First-principles data

Calculations on an In atom (neighbours O at 2.06, 2.16, 2.16, 2.18 and 2.28 Å; nearest metal Ga at 3.16 Å; 2.3 Å from the defect) at an O vacancy (charge +2; the missing O was bonded to 2 In, 1 Ga and 1 Zn; nearest metals In at 2.1 Å, In at 2.3 Å, Ga at 2.4 Å, Zn at 2.9 Å and Ga at 3.3 Å) in a-InGaZnO (In:Ga:Zn = 3:1:2) with HSE06 ΔSCF on r²SCAN geometries (remark: not checked against measurements; a learned potential made the glass; includes a lasting rearrangement of the glass; without the cell's charged background, about 0.2 eV higher per unit of positive charge) yield a ΔE_B(In 3d) with respect to the pristine-film In average of 0.34 eV.
Calculations on an In atom (with a share of the trapped electrons; neighbours O at 2.08, 2.17 and 2.26 Å; nearest metal Ga at 2.64 Å; 1.57 Å from the defect) at an O vacancy holding one H (charge -1; as H on metal; the missing O was bonded to 1 In, 1 Ga and 1 Zn; nearest metals In at 1.6 Å, Ga at 1.7 Å, Zn at 2.5 Å, Zn at 2.7 Å and Ga at 3.7 Å) in InGaZnO4 with an amorphous structure with HSE06 ΔSCF on r²SCAN geometries (remark: not checked against measurements; a learned potential made the glass; metals trap two of the electrons, and in HSE06 such forms are almost never as stable as charge +1; without the cell's charged background, about 0.2 eV higher per unit of positive charge) yield a ΔE_B(In 3d) with respect to the pristine-film In average of -0.09 eV.